First-principles data

Compound, Symmetry, Case, Functional, Remark, Result
iridium (Ir), "Fm3̄m, No. 225", P_Ir at the (111) intrinsic stacking fault, r²SCAN, not checked against measurements; a lower structure may be missing, "segregation energy (on the site nearest the fault plane, negative if bound) -0.355 eV"
gaseous Hf(vinyl)(OMe)3⁻, -, "doublet, anion of: trimethoxo(vinyl)hafnium", ωB97X-D3(BJ), the ion is at best metastable, zero-point energy 4.454 eV